Sr-Ni-Al compound SrNi2Al (space group P63/mmc, hexagonal) by r²SCAN → nearest neighbours (Ni–Al) 2.42 Å, nearest neighbours (Sr–Ni) 2.95 Å
Sr-Pt-Zn compound Sr3Pt3Zn (space group Cmcm, orthorhombic) by r²SCAN → volume 24.5 Å³/atom
CsNi2S3 (cesium nickel sulfide) (space group P-3m1, trigonal) by r²SCAN → field gradient Vzz (Cs) -6.77 ×10²¹ V/m², field gradient's asymmetry (Cs) 0.00, quadrupole coupling size (Cs) 0.562 MHz, highest NQR line (Cs) 0.120 MHz, field gradient Vzz (S) -4.10 ×10²¹ V/m², field gradient's asymmetry (S) 0.61
V-Au-Ga compound V2AuGa (space group P4/nmm, tetragonal) by r²SCAN → plasma frequency 1.77 eV, rms Fermi velocity 1.53 ×10⁵ m/s, resistivity times mean free path 27.5 ×10⁻¹⁶ Ω m², lowest plasma frequency 0.78 eV, highest plasma frequency 2.10 eV, resistivity times mean free path along best axis 19.5 ×10⁻¹⁶ Ω m²
MnSc2UO8 (manganese scandium uranium oxide) (space group Cmmm, orthorhombic) by r²SCAN+U → electron density of states mass 2.1 m_e, effective density of conduction states at 300 K 7.7e+19 per cm³, distance to the next conduction band of its spin 0.12 eV, hole mass 2.5 m_e, hole density of states mass 2.5 m_e, effective density of valence states at 300 K 9.9e+19 per cm³
Ti-Cu-Ga compound Ti3CuGa2 (space group P4/mmm, tetragonal) by r²SCAN → log moment slope with log volume 1.24, hydrostatic bulk modulus 128 GPa
Y4RhInGe4 (yttrium rhodium indium germanide) (space group C2/m, monoclinic) by r²SCAN → field gradient Vzz (Rh) 4.83 ×10²¹ V/m², field gradient's asymmetry (Rh) 0.59
Y-Sc-Ru compound YSc2Ru (space group P4/mmm, tetragonal) by r²SCAN → permittivity at 633 nm (ε1) 0.47, permittivity at 633 nm (ε2) 16
Dy1 O2 Se1 Tb1 (space group P3m1, trigonal) by HSE (remark: 4f levels left out) → calculated band gap 3.13 eV
Na2BaCuF8 (space group P-1) by r²SCAN → quadrupole coupling size (Ba) 55.2 MHz, highest NQR line (Ba) 28.2 MHz, field gradient Vzz (Cu) 3.11 ×10²¹ V/m², field gradient's asymmetry (Cu) 0.35, quadrupole coupling size (Cu) 16.5 MHz, highest NQR line (Cu) 8.43 MHz
Pd-Au-Zn compound Pd4Au2Zn3 (space group C2/m, monoclinic) by r²SCAN → interband ε2 (0.5 eV) 58, interband ε2 (0.75 eV) 29, interband ε2 (1 eV) 20, interband ε2 (1.25 eV) 15, interband ε2 (1.5 eV) 14, interband ε2 (2 eV) 12
K3NdBi2Se6 (space group C2/m) by r²SCAN+rVV10 → nearest neighbours (Bi–Se) 2.96 Å, nearest neighbours (Nd–Se) 2.97 Å, nearest neighbours (K–Se) 3.27 Å